{"formula": "La12MgFe6", "sg": "Im-3", "xc": "DFT-r2SCAN", "electron population outside the atomic regions per formula unit": 0.41}
{"formula": "La₃Y₂Ag₃", "sg": "Immm, #71", "xc": "DFT-r2SCAN", "electron population outside the atomic regions per formula unit": 0.20}